DFT results

compound; space group; case; functional; remark; result
KMgBiI6; #149; P = 3 GPa; r²SCAN; doubtful; hole mass (harmonic mean over directions) 1.408 m_e
LaNi2Ga; #194; -; SevenNet-l3i5 (machine-learned potential); without LO-TO splitting; highest zone-center phonon 228 cm⁻¹
MnCoGe; #107; -; GGA-PBEsol; -; bulk modulus 163 GPa
Sc3MoCo4; P4/mmm; -; GGA-PBEsol; -; "density of states within about 0.2 eV of the Fermi level 0.748 states/eV per atom; spin polarisation near the Fermi level 24.46 %; largest spin moment on one atom 1.137 μB"